Relaxed structures from a DFT study of Be on Ga's site next to Sn on Ga's site in Ga2O3 (C2/m); at a 4-fold site of Ga and a 6-fold site of Ga

They can include metastable forms, forms that only their symmetry keeps from distorting, and reference structures, such as a clean host or a free molecule. Many lattices were held, and may come from another functional. Learned potentials proposed many of the starting structures, and made any amorphous part.

A supercell with the defect (1 Be, 30 Ga, 48 O and 1 Sn atoms), relaxed in r2SCAN:
80
Lattice="-7.5171 -1.5199 5.6388 -6.1283 7.5996 -0.0022 -4.7395 -7.5996 -5.6432" pbc="T T T"
O -8.84 -3.041 -5.296
Ga -6.951 -6.073 -4.599
Ga -6.952 -3.017 -4.612
O -11.173 -1.543 -4.28
O -5.04 -6.075 -4.239
Ga -10.148 -3.04 -3.972
Ga -10.195 -0.02 -4.045
O -7.309 -7.602 -3.432
O -7.304 -4.539 -3.445
O -7.311 -1.509 -3.429
O -9.704 -0.088 -2.267
O -9.712 3.14 -2.27
O -9.675 -6.102 -2.21
O -9.678 -3.071 -2.203
O -3.57 -1.467 -2.21
Ga -6.861 -4.488 -1.667
Ga -12.966 -3.06 -1.666
Ga -6.804 -1.393 -1.658
Ga -12.997 -0.013 -1.652
Be -6.684 1.528 -1.716
Ga -6.792 4.455 -1.649
O -11.96 -4.587 -1.389
O -5.842 -2.973 -1.382
O -11.966 -1.527 -1.389
O -5.862 0.156 -1.406
O -12.003 1.543 -1.414
O -5.857 2.899 -1.409
Ga -3.932 -2.957 -1.053
Ga -3.973 0.049 -1.053
Sn -9.98 1.525 -1.08
Ga -10.053 -7.612 -1.047
Ga -10.043 -4.594 -1.047
Ga -10.056 -1.587 -1.04
O -14.296 -3.042 -0.355
O -8.162 -1.507 -0.364
O -8.046 1.524 -0.414
O -8.167 4.551 -0.369
O -8.165 -4.554 -0.343
O -14.298 0 -0.316
O -2.037 -0.009 -0.344
O -4.098 -1.507 0.349
O -10.217 3.067 0.349
O -10.211 -6.094 0.354
O -10.22 -3.052 0.352
O -16.343 -1.511 0.352
O -10.22 -0.022 0.352
O -4.077 1.523 0.361
Ga -8.321 -3.06 1.048
Ga -8.271 -0.01 1.021
Ga -8.268 3.039 1.016
Ga -8.339 6.079 1.038
Ga -14.474 -1.471 1.137
Ga -14.466 1.474 1.141
O -12.525 1.52 1.338
O -12.562 -4.528 1.352
O -6.409 -3.046 1.372
O -12.543 -1.508 1.353
O -6.392 -0.017 1.388
O -6.392 3.041 1.385
Ga -11.585 -6.05 1.591
Ga -11.556 -3.021 1.657
Ga -5.409 -1.535 1.678
Ga -11.559 0 1.695
Ga -5.416 1.512 1.654
Ga -11.553 3.038 1.678
O -8.684 -4.566 2.219
O -8.675 -1.529 2.187
O -8.671 1.514 2.164
O -8.69 4.545 2.192
O -14.754 0.005 2.352
O -10.998 0.013 3.432
O -11.074 3.024 3.44
O -11.056 6.068 3.443
Ga -8.232 -1.565 3.971
Ga -8.241 1.494 3.956
O -7.233 -0.028 4.267
O -13.348 4.513 4.259
Ga -11.487 1.503 4.59
Ga -11.431 4.55 4.596
O -9.554 1.52 5.286

A supercell with the defect (1 Be, 30 Ga, 48 O and 1 Sn atoms), relaxed in HSE06:
80
Lattice="-7.5171 -1.5199 5.6388 -6.1283 7.5996 -0.0022 -4.7395 -7.5996 -5.6432" pbc="T T T"
O -8.838 -3.042 -5.287
Ga -6.946 -6.072 -4.6
Ga -6.947 -3.018 -4.613
O -11.165 -1.539 -4.285
O -5.033 -6.074 -4.246
Ga -10.154 -3.039 -3.976
Ga -10.197 -0.016 -4.044
O -7.284 -7.601 -3.431
O -7.28 -4.538 -3.444
O -7.288 -1.508 -3.428
O -9.728 -0.078 -2.263
O -9.736 3.133 -2.265
O -9.7 -6.102 -2.213
O -9.703 -3.066 -2.206
O -3.594 -1.468 -2.213
Ga -6.854 -4.487 -1.666
Ga -12.961 -3.059 -1.665
Ga -6.802 -1.393 -1.657
Ga -12.989 -0.011 -1.65
Be -6.682 1.528 -1.716
Ga -6.791 4.453 -1.648
O -11.964 -4.585 -1.384
O -5.847 -2.971 -1.376
O -11.971 -1.526 -1.384
O -5.866 0.153 -1.403
O -12.004 1.545 -1.407
O -5.861 2.902 -1.405
Ga -10.044 -4.593 -1.051
Ga -3.935 -2.955 -1.054
Ga -3.977 0.05 -1.057
Sn -9.983 1.526 -1.069
Ga -10.054 -7.613 -1.049
Ga -10.059 -1.586 -1.041
O -8.168 -4.545 -0.357
O -14.298 -3.05 -0.368
O -8.166 -1.501 -0.372
O -2.038 -0.011 -0.354
O -8.055 1.525 -0.418
O -8.17 4.547 -0.377
O -14.3 0 -0.328
O -10.208 -6.092 0.364
O -10.218 -3.047 0.361
O -16.34 -1.511 0.363
O -4.094 -1.511 0.359
O -10.22 -0.016 0.361
O -4.074 1.521 0.369
O -10.217 3.06 0.36
Ga -8.319 -3.061 1.049
Ga -8.266 -0.011 1.024
Ga -8.263 3.038 1.02
Ga -8.334 6.081 1.039
Ga -14.472 -1.471 1.141
Ga -14.465 1.472 1.144
O -12.554 -4.531 1.349
O -12.524 1.52 1.335
O -6.404 -3.046 1.369
O -12.539 -1.508 1.35
O -6.385 -0.018 1.382
O -6.385 3.042 1.379
Ga -11.587 -6.051 1.593
Ga -5.421 1.511 1.65
Ga -11.562 -3.021 1.653
Ga -5.414 -1.537 1.676
Ga -11.569 0.001 1.692
Ga -11.562 3.037 1.676
O -8.662 -4.568 2.218
O -8.651 -1.531 2.189
O -8.644 1.512 2.169
O -8.664 4.546 2.193
O -14.737 0.005 2.348
O -11.022 0.013 3.427
O -11.1 3.022 3.437
O -11.082 6.066 3.442
Ga -8.225 -1.566 3.974
Ga -8.231 1.494 3.961
O -7.236 -0.029 4.272
O -13.355 4.51 4.263
Ga -11.491 1.501 4.586
Ga -11.435 4.547 4.595
O -9.555 1.518 5.276

A supercell with the defect (1 Be, 30 Ga, 48 O and 1 Sn atoms), relaxed in PBEsol:
80
Lattice="-7.5171 -1.5199 5.6388 -6.1283 7.5996 -0.0022 -4.7395 -7.5996 -5.6432" pbc="T T T"
O -8.841 -3.04 -5.297
Ga -6.95 -6.073 -4.599
Ga -6.95 -3.018 -4.611
O -11.17 -1.543 -4.281
O -5.039 -6.076 -4.236
Ga -10.147 -3.04 -3.97
Ga -10.196 -0.019 -4.046
O -7.315 -7.602 -3.433
O -7.31 -4.539 -3.446
O -7.316 -1.51 -3.429
O -9.694 -0.092 -2.269
O -9.702 3.143 -2.273
O -9.668 -6.101 -2.208
O -9.672 -3.07 -2.202
O -3.565 -1.468 -2.211
Ga -6.863 -4.488 -1.669
Ga -12.968 -3.059 -1.668
Ga -6.803 -1.395 -1.66
Ga -12.998 -0.014 -1.654
Be -6.7 1.528 -1.705
Ga -6.789 4.456 -1.649
O -11.963 -4.586 -1.392
O -5.844 -2.974 -1.383
O -11.968 -1.527 -1.392
O -5.867 0.154 -1.406
O -12.009 1.543 -1.416
O -5.861 2.9 -1.409
Ga -3.933 -2.957 -1.055
Ga -3.979 0.048 -1.057
Sn -9.98 1.524 -1.081
Ga -10.054 -7.612 -1.049
Ga -10.045 -4.593 -1.049
Ga -10.058 -1.588 -1.041
O -14.296 -3.042 -0.354
O -8.161 -1.507 -0.362
O -8.036 1.524 -0.421
O -8.165 4.55 -0.368
O -8.165 -4.553 -0.342
O -14.298 0.001 -0.316
O -2.037 -0.009 -0.345
O -4.098 -1.507 0.348
O -10.211 -6.094 0.353
O -10.221 -3.053 0.353
O -16.344 -1.51 0.351
O -10.219 -0.025 0.355
O -4.079 1.523 0.361
O -10.215 3.07 0.35
Ga -8.268 -0.012 1.024
Ga -8.265 3.04 1.019
Ga -8.338 6.08 1.04
Ga -8.319 -3.061 1.051
Ga -14.474 -1.47 1.143
Ga -14.465 1.473 1.146
O -12.522 1.521 1.335
O -12.56 -4.529 1.351
O -6.405 -3.045 1.372
O -12.54 -1.507 1.35
O -6.389 -0.017 1.39
O -6.389 3.041 1.386
Ga -11.586 -6.051 1.591
Ga -11.558 -3.021 1.658
Ga -5.408 -1.535 1.68
Ga -11.563 0.001 1.699
Ga -5.415 1.512 1.658
Ga -11.554 3.038 1.68
O -8.687 -4.566 2.219
O -8.679 -1.53 2.188
O -8.674 1.513 2.161
O -8.695 4.546 2.192
O -14.758 0.005 2.352
O -10.992 0.013 3.432
O -11.068 3.024 3.44
O -11.049 6.069 3.444
Ga -8.232 -1.564 3.971
Ga -8.24 1.494 3.954
O -7.235 -0.027 4.267
O -13.349 4.514 4.258
Ga -11.492 1.504 4.586
Ga -11.432 4.551 4.595
O -9.555 1.519 5.285

A supercell with the defect (1 Be, 30 Ga, 48 O and 1 Sn atoms), relaxed in RPBE:
80
Lattice="-7.5171 -1.5199 5.6388 -6.1283 7.5996 -0.0022 -4.7395 -7.5996 -5.6432" pbc="T T T"
O -8.853 -3.042 -5.31
Ga -6.961 -6.074 -4.589
Ga -6.96 -3.019 -4.604
O -11.181 -1.548 -4.268
O -5.05 -6.076 -4.218
Ga -10.14 -3.041 -3.965
Ga -10.198 -0.022 -4.048
O -7.361 -7.602 -3.423
O -7.357 -4.54 -3.438
O -7.363 -1.513 -3.42
O -9.649 -0.097 -2.282
O -9.656 3.146 -2.286
O -9.621 -6.102 -2.213
O -9.623 -3.073 -2.206
O -3.518 -1.464 -2.217
Ga -6.869 -4.488 -1.667
Ga -12.976 -3.06 -1.669
Ga -6.805 -1.39 -1.661
Be -6.715 1.528 -1.696
Ga -13.004 -0.012 -1.649
Ga -6.791 4.452 -1.649
O -11.958 -4.589 -1.406
O -5.836 -2.973 -1.397
O -11.96 -1.528 -1.407
O -5.864 0.164 -1.418
O -11.995 1.544 -1.425
O -5.858 2.891 -1.422
Ga -10.046 -7.611 -1.055
Ga -10.036 -4.595 -1.053
Ga -3.924 -2.958 -1.066
Ga -3.973 0.05 -1.064
Sn -9.962 1.523 -1.104
Ga -10.05 -1.589 -1.049
O -8.15 -1.512 -0.353
O -8.014 1.523 -0.433
O -8.156 4.554 -0.359
O -8.154 -4.561 -0.324
O -14.286 -3.034 -0.338
O -14.289 0.002 -0.296
O -2.028 -0.008 -0.331
O -10.22 -6.097 0.345
O -10.23 -3.058 0.341
O -16.354 -1.51 0.341
O -4.11 -1.502 0.335
O -10.225 -0.022 0.336
O -10.22 3.067 0.329
O -4.088 1.524 0.352
Ga -8.277 -0.013 1.024
Ga -8.274 3.041 1.019
Ga -8.325 -3.062 1.059
Ga -8.351 6.08 1.05
Ga -14.485 -1.468 1.159
Ga -14.475 1.472 1.164
O -12.526 1.523 1.345
O -12.569 -4.526 1.364
O -6.409 -3.047 1.384
O -12.545 -1.505 1.359
O -6.398 -0.017 1.405
O -6.397 3.041 1.399
Ga -11.587 -6.05 1.587
Ga -11.551 -3.019 1.66
Ga -5.402 -1.535 1.684
Ga -11.552 0.003 1.701
Ga -5.411 1.512 1.662
Ga -11.54 3.037 1.679
O -8.735 -4.562 2.23
O -8.726 -1.528 2.191
O -8.721 1.514 2.156
O -8.747 4.543 2.197
O -14.803 0.005 2.378
O -10.942 0.014 3.427
O -11.017 3.023 3.434
O -11 6.071 3.439
Ga -8.252 1.493 3.946
Ga -8.241 -1.566 3.967
O -13.34 4.514 4.244
O -7.231 -0.027 4.255
Ga -11.487 1.504 4.579
Ga -11.422 4.553 4.587
O -9.545 1.521 5.297
